ZnCdSn$_{2}$O$_{6}$ (R3) was studied in DFT (PBEsol), where its harmonic average of the effective mass of holes over crystal directions equals 2.539 m₀, its G$_{H}$ equals 44.89 GPa, its Hill-averaged Young's modulus equals 122.3 GPa, its highest phonon frequency at q = 0 for the cell used in the calculation equals 600.6 cm^-1, its alloy formation enthalpy from the R$\bar{3}$ parent compounds CdSnO$_{3}$ and ZnSnO$_{3}$ equals 8.909 meV/atom and its Poisson's ratio (Hill) equals 0.362.
Within DFT (PBEsol), Li4BaN2 (I41/amd) is found to have a harmonic average of the effective mass of holes over crystal directions of 1.986 m₀, a G$_{H}$ of 21.35 GPa, a Hill-averaged Young's modulus of 56.39 GPa, an elastic constant C$_{11}$ of 117.6 GPa and an elastic constant C$_{12}$ of 9.70 GPa.